Simulation summary

crystal; case; functional; remark; result
clean (110) surface of InP; S atom (bonded to 2 H, and to In of the surface) of intact adsorbed H2S, surface coverage 0.68 nm⁻²; PBEsol ΔSCF on r2SCAN+rVV10 geometries; not checked against measurements; XPS chemical shift of S 2p3/2 vs. S bonded to 2 H in H₂S(g) -1.91 eV
SiO₂(101) (α-cristobalite, OSiMe3: 2.4 nm⁻², OH: 2.4 nm⁻²); "S atom (in O2S; bonded to 2 O, and to C of the surface) of reacted SO2 (turned into CH3O2S (with CH3 from the slab, on Si)), surface coverage 0.61 nm⁻²"; PBEsol ΔSCF on r2SCAN+rVV10 geometries; "not checked against measurements; one of several forms of this termination; other products may be lower"; XPS chemical shift of S 2p3/2 vs. S bonded to 2 O in SO₂(g) -3.30 eV